DFT results

We ran r²SCAN on Ca2O6SnZr (R3) and found that its elastic stiffness constant C11 is 298 GPa, its elastic stiffness constant C12 is 131 GPa, its elastic stiffness constant C13 is 104 GPa, its elastic stiffness constant C33 is 203 GPa, its elastic stiffness constant C44 is 86.7 GPa and its elastic stiffness constant C14 is -2.9 GPa.

We ran r²SCAN on CoCuY3 (C2/m) and found that its bulk modulus K is 49 GPa.